formula & space group & case & functional & remark & effective activation energy for Al-vacancy-mediated diffusion in the basal plane at 300 °C (formation + migration) [eV] & effective activation energy for Hf-vacancy-mediated diffusion in the basal plane at 300 °C (formation + migration) [eV] & Arrhenius activation energy of D$_{⊥c}$ for the Al antisite-vacancy pair at 300 °C, including defect formation and migration [eV] & Arrhenius activation energy of D$_{⊥c}$ for the Hf antisite-vacancy pair at 300 °C, including defect formation and migration [eV] & in-plane (⟂ c) effective diffusion activation energy at 300 °C, divacancy mechanism, including formation and migration terms [eV] & effective activation energy for Al interstitial-mediated diffusion in the basal plane at 300 °C (formation + migration) [eV] \\
\hline
Al$_{3}$Hf & I4/mmm & Hf-rich by 0.2 at.%, D0_22 phase & RPBE + dilute-defect thermodynamics & the same calculation in r2SCAN missed its lab check on diffusion in compounds & 2.78 & 5.20 & 7.96 & 2.74 & 5.21 & 2.26 \\